First-principles data

hexagonal TlInS₂(101̄2)/cubic Si(110) junction by r²SCAN+rVV10 -> work of separation 1.33 J/m², shortest distance across 2.11 Å, interface dipole 0.0948 eV
P3121 IrGe4(10-11) on Fm-3m NbN(100) by r²SCAN+rVV10 -> work of separation 1.76 J/m², shortest distance across 2.15 Å, contact potential 1.50 eV
Cmcm ZrSi(111) on Pnma YF3(010) by r²SCAN+rVV10 (remark: this method failed a lab check: work of separation) -> work of separation 0.808 J/m²
cubic PrMg(110)/tetragonal WSi₂(001) junction, coincidence cell 4 by r²SCAN+rVV10 -> work of separation 3.24 J/m², shortest distance across 2.66 Å, contact potential -1.20 eV
I4/mmm In(101) on Pm-3m NbIr3(100), fit 3 by r²SCAN+rVV10 -> work of separation 3.81 J/m², shortest distance across 2.71 Å, contact potential -0.974 eV
Immm K2PtS2(013) on Fd-3m Si(110), fit 3 by r²SCAN+rVV10 -> work of separation 1.00 J/m², shortest distance across 2.25 Å, interface dipole -2.37 eV
Pm-3m Ca3BiN(110) on Pm-3m BaSnO3(110) by r²SCAN+rVV10 -> work of separation 1.20 J/m², shortest distance across 2.30 Å, interface dipole -2.06 eV
cubic Ta(110)/monoclinic PrCuS₂(001) junction by r²SCAN+rVV10 (remark: this method failed a lab check: work of separation) -> work of separation 2.42 J/m²
hexagonal Nb₂GaC(0001)/cubic TiN(100) junction by r²SCAN+rVV10 -> work of separation 2.98 J/m², shortest distance across 2.21 Å, contact potential 2.08 eV
hexagonal Pd₂Si(112̄1)/orthorhombic Cu₂GeTe₃(121) junction by r²SCAN+rVV10 -> work of separation 1.38 J/m², shortest distance across 2.37 Å, contact potential 0.719 eV
P63mc GaN(10-10) on P63mc AlN(10-10) by r²SCAN+rVV10 -> work of separation 4.93 J/m², shortest distance across 1.87 Å, interface dipole 0.473 eV
rhombohedral Bi₂Te₂Se(0001)/cubic Si(100) junction, coincidence cell 4 by r²SCAN+rVV10 -> work of separation 0.632 J/m², shortest distance across 2.62 Å, interface dipole -0.132 eV
cubic CdSe(110)/orthorhombic Rb₂S₃(100) junction by r²SCAN+rVV10 -> work of separation 0.582 J/m², shortest distance across 2.57 Å, interface dipole 0.565 eV
I41/amd Sn(100) on Pnma TiSi(001) by r²SCAN+rVV10 -> work of separation 1.60 J/m², shortest distance across 2.70 Å, contact potential 0.101 eV
monoclinic CuAl(001)/cubic LuMg(100) junction by r²SCAN+rVV10 -> work of separation 3.46 J/m², shortest distance across 2.53 Å, contact potential 1.22 eV
hexagonal WN(101̄0)/orthorhombic PbZrO₃(001) junction by r²SCAN+rVV10 (remark: this method failed a lab check: work of separation) -> work of separation 2.09 J/m²
trigonal Sc₂C(0001)/rhombohedral CdCN₂(011̄2) junction by r²SCAN+rVV10 (remark: this method failed a lab check: work of separation) -> work of separation 3.35 J/m²
R-3m Pt2Te3(0001) on Pm-3m CuAu3(100) by r²SCAN+rVV10 -> work of separation 1.23 J/m², shortest distance across 2.58 Å, contact potential -0.355 eV
R-3m SrSn2As2(0001) on Pm-3m BaZrO3(100) by r²SCAN+rVV10 (remark: this method failed a lab check: work of separation) -> work of separation 0.396 J/m²
tetragonal ZrO₂(101)/tetragonal NbBO₄(100) junction by r²SCAN+rVV10 -> work of separation 1.59 J/m², shortest distance across 1.87 Å, interface dipole -1.02 eV
orthorhombic IrGe(011)/cubic Cu(100) junction, coincidence cell 4 by r²SCAN+rVV10 -> work of separation 2.68 J/m², shortest distance across 2.25 Å, contact potential 0.0895 eV
Fm-3m YB12(110) on Fm-3m CoSi2(110) by r²SCAN+rVV10 -> work of separation 3.86 J/m², shortest distance across 2.04 Å, contact potential 0.296 eV
cubic Ti₃AlN(100)/rhombohedral Bi₂Se₃(0001) junction by r²SCAN+rVV10 (remark: this method failed a lab check: work of separation) -> work of separation 1.93 J/m²
cubic Co₂MnSn(100)/cubic Ti₃AlN(100) junction by r²SCAN+rVV10 -> work of separation 6.08 J/m², shortest distance across 2.44 Å, contact potential 0.184 eV
hexagonal GdInO₃(101̄0)/cubic TbNiSb(100) junction by r²SCAN+rVV10 -> work of separation 2.07 J/m², shortest distance across 1.92 Å, interface dipole -0.631 eV
cubic KBr(100)/hexagonal BN(0001) junction by r²SCAN+rVV10 -> work of separation 0.250 J/m², shortest distance across 3.41 Å, interface dipole 0.197 eV
P4/mmm TiAl(001) on Pnnm FeSe2(101) by r²SCAN+rVV10 (remark: this method failed a lab check: work of separation) -> work of separation 3.33 J/m²
Fm-3m TaN(100) on F-43m InSb(100) by r²SCAN+rVV10 (remark: this method failed a lab check: work of separation) -> work of separation 1.11 J/m²
Pnma SnS(100) on Fm-3m CaF2(111) by r²SCAN+rVV10 -> work of separation 0.258 J/m², shortest distance across 2.84 Å, interface dipole 0.127 eV
trigonal Ni₂In₃(011̄1)/cubic HoAs(100) junction by r²SCAN+rVV10 -> work of separation 1.09 J/m², shortest distance across 2.58 Å, contact potential 0.243 eV
cubic Li(110)/hexagonal ZrNi₃(0001) junction by r²SCAN+rVV10 -> work of separation 2.18 J/m², shortest distance across 2.46 Å, contact potential -1.45 eV
tetragonal CuGaTe₂(110)/cubic BaSnO₃(100) junction, coincidence cell 2 by r²SCAN+rVV10 -> work of separation 0.901 J/m², shortest distance across 1.91 Å, interface dipole 0.638 eV